Computed values

two-atom system of uncharged P and Sr in free space, most stable electronic state found, E = 0 for the dissociated atoms; scalar-relativistic Hartree-Fock (remark: not checked against measurements); two-body interaction energy at 0.2 Å separation: 10599.5 eV; two-body interaction energy at 0.25 Å separation: 6516.3 eV; two-body interaction energy at 0.3 Å separation: 4246.0 eV; two-body interaction energy at 0.35 Å separation: 2923.4 eV; two-body interaction energy at 0.4 Å separation: 2110.7 eV; two-body interaction energy at 0.45 Å separation: 1564.1 eV
an isolated pair of neutral B and Ge atoms, lowest electronic state found, relative to the separate atoms; scalar-relativistic r2SCAN (remark: not checked against measurements); two-body interaction energy at 0.1 Å separation: 11157.8 eV; two-body interaction energy at 0.125 Å separation: 7734.4 eV; two-body interaction energy at 0.15 Å separation: 5590.4 eV; two-body interaction energy at 0.2 Å separation: 3171.8 eV; two-body interaction energy at 0.25 Å separation: 1966.7 eV; two-body interaction energy at 0.3 Å separation: 1313.4 eV
two-atom system of uncharged Cu and Br in free space, most stable electronic state found, E = 0 for the dissociated atoms; scalar-relativistic r2SCAN (remark: not checked against measurements); two-body interaction energy at 0.25 Å separation: 10331.7 eV; two-body interaction energy at 0.3 Å separation: 6815.4 eV; two-body interaction energy at 0.35 Å separation: 4495.2 eV; two-body interaction energy at 0.4 Å separation: 3089.6 eV; two-body interaction energy at 0.45 Å separation: 2213.3 eV; two-body interaction energy at 0.5 Å separation: 1616.7 eV
two-atom system of uncharged F and Xe in free space, most stable electronic state found, E = 0 for the dissociated atoms; scalar-relativistic CCSD(T) (remark: not checked against measurements); two-body interaction energy at 0.5 Å separation: 953.5 eV; two-body interaction energy at 0.6 Å separation: 548.3 eV; two-body interaction energy at 0.7 Å separation: 337.3 eV; two-body interaction energy at 0.8 Å separation: 213.0 eV; two-body interaction energy at 0.9 Å separation: 131.9 eV; two-body interaction energy at 1 Å separation: 80.38 eV
two-atom system of uncharged S and Zr in free space, most stable electronic state found, E = 0 for the dissociated atoms; scalar-relativistic r2SCAN (remark: not checked against measurements; r2SCAN's free Zr atom has a configuration that isn't the lowest in CCSD(T)); two-body interaction energy at 1.5 Å separation: 9.696 eV; two-body interaction energy at 1.6 Å separation: 3.875 eV; two-body interaction energy at 1.8 Å separation: -2.682 eV; two-body interaction energy at 2 Å separation: -5.283 eV
two-atom system of uncharged Zn and Ga in free space, most stable electronic state found, E = 0 for the dissociated atoms; scalar-relativistic ωB97M-V (remark: not checked against measurements); two-body interaction energy at 0.25 Å separation: 9562.4 eV; two-body interaction energy at 0.3 Å separation: 6270.6 eV; two-body interaction energy at 0.35 Å separation: 4203.1 eV; two-body interaction energy at 0.4 Å separation: 2839.6 eV; two-body interaction energy at 0.45 Å separation: 1989.1 eV; two-body interaction energy at 0.5 Å separation: 1444.4 eV
two-atom system of uncharged Fe and Br in free space, most stable electronic state found, E = 0 for the dissociated atoms; scalar-relativistic r2SCAN (remark: not checked against measurements); two-body interaction energy at 0.6 Å separation: 826.4 eV; two-body interaction energy at 0.7 Å separation: 485.9 eV; two-body interaction energy at 0.8 Å separation: 290.2 eV; two-body interaction energy at 0.9 Å separation: 173.9 eV; two-body interaction energy at 1 Å separation: 105.8 eV; two-body interaction energy at 1.1 Å separation: 66.04 eV
an isolated pair of neutral O and Pt atoms, lowest electronic state found, relative to the separate atoms; scalar-relativistic Hartree-Fock (remark: not checked against measurements); two-body interaction energy at 0.2 Å separation: 9727.7 eV; two-body interaction energy at 0.25 Å separation: 6006.5 eV; two-body interaction energy at 0.3 Å separation: 3891.4 eV; two-body interaction energy at 0.35 Å separation: 2598.4 eV; two-body interaction energy at 0.4 Å separation: 1800.8 eV; two-body interaction energy at 0.45 Å separation: 1287.6 eV
two-atom system of uncharged Al and Ca in free space, most stable electronic state found, E = 0 for the dissociated atoms; scalar-relativistic PBE0 (remark: not checked against measurements); two-body interaction energy at 0.15 Å separation: 9318.5 eV; two-body interaction energy at 0.2 Å separation: 5354.9 eV; two-body interaction energy at 0.25 Å separation: 3366.2 eV; two-body interaction energy at 0.3 Å separation: 2288.4 eV; two-body interaction energy at 0.35 Å separation: 1652.2 eV; two-body interaction energy at 0.4 Å separation: 1183.0 eV
two-atom system of uncharged O and Pd in free space, most stable electronic state found, E = 0 for the dissociated atoms; scalar-relativistic CCSD(T) (remark: not checked against measurements); two-body interaction energy at 0.7 Å separation: 219.4 eV; two-body interaction energy at 0.8 Å separation: 125.4 eV; two-body interaction energy at 0.9 Å separation: 73.57 eV; two-body interaction energy at 1 Å separation: 43.15 eV; two-body interaction energy at 1.1 Å separation: 24.56 eV; two-body interaction energy at 1.2 Å separation: 13.07 eV
two-atom system of uncharged H and La in free space, most stable electronic state found, E = 0 for the dissociated atoms; scalar-relativistic CCSD(T) (remark: not checked against measurements); two-body interaction energy at 0.35 Å separation: 349.7 eV; two-body interaction energy at 0.4 Å separation: 253.9 eV; two-body interaction energy at 0.45 Å separation: 190.6 eV; two-body interaction energy at 0.5 Å separation: 146.3 eV; two-body interaction energy at 0.6 Å separation: 89.14 eV; two-body interaction energy at 0.7 Å separation: 55.08 eV
two-atom system of uncharged Co and Rh in free space, most stable electronic state found, E = 0 for the dissociated atoms; scalar-relativistic MP2 (remark: not checked against measurements); two-body interaction energy at 0.3 Å separation: 7805.0 eV; two-body interaction energy at 0.35 Å separation: 5242.1 eV; two-body interaction energy at 0.4 Å separation: 3637.0 eV; two-body interaction energy at 0.45 Å separation: 2598.4 eV; two-body interaction energy at 0.5 Å separation: 1908.8 eV; two-body interaction energy at 0.6 Å separation: 1016.2 eV
two-atom system of uncharged Ar and Br in free space, most stable electronic state found, E = 0 for the dissociated atoms; scalar-relativistic MP2 (remark: not checked against measurements); two-body interaction energy at 0.4 Å separation: 2287.9 eV; two-body interaction energy at 0.45 Å separation: 1677.5 eV; two-body interaction energy at 0.5 Å separation: 1216.9 eV; two-body interaction energy at 0.6 Å separation: 682.9 eV; two-body interaction energy at 0.7 Å separation: 421.2 eV; two-body interaction energy at 0.8 Å separation: 276.3 eV
an isolated pair of neutral As atoms, lowest electronic state found, relative to the separate atoms; scalar-relativistic MP2 (remark: not checked against measurements); two-body interaction energy at 1.3 Å separation: 28.19 eV; two-body interaction energy at 1.4 Å separation: 16.39 eV; two-body interaction energy at 1.5 Å separation: 8.526 eV; two-body interaction energy at 1.6 Å separation: 3.360 eV; two-body interaction energy at 1.8 Å separation: -1.948 eV; two-body interaction energy at 2 Å separation: -3.620 eV
two-atom system of uncharged Hg and Tl in free space, most stable electronic state found, E = 0 for the dissociated atoms; scalar-relativistic r2SCAN (remark: not checked against measurements); two-body interaction energy at 1 Å separation: 407.8 eV; two-body interaction energy at 1.1 Å separation: 263.5 eV
two-atom system of uncharged Zn and Te in free space, most stable electronic state found, E = 0 for the dissociated atoms; scalar-relativistic Hartree-Fock (remark: not checked against measurements); two-body interaction energy at 0.7 Å separation: 741.0 eV; two-body interaction energy at 0.8 Å separation: 455.4 eV; two-body interaction energy at 0.9 Å separation: 277.6 eV; two-body interaction energy at 1 Å separation: 169.8 eV; two-body interaction energy at 1.1 Å separation: 105.7 eV; two-body interaction energy at 1.2 Å separation: 67.25 eV